Experimentally, unstrained Ti3C2Ge (P63/mmc) has a resistivity of 28.6 μΩ cm (ceramic). With DFT (r2SCAN), we obtain for Ti3C2Ge (P63/mmc) (-1.6% biaxial strain in the (0001) plane) a bulk resistivity at room temperature of 16.5 μΩ·cm.
Calculations on BiVO4 (#88) (constrained to the InVO4 lattice) with CAM-B3LYP yield a lowest zone-center optical phonon frequency (negative if imaginary) of 83.37 1/cm.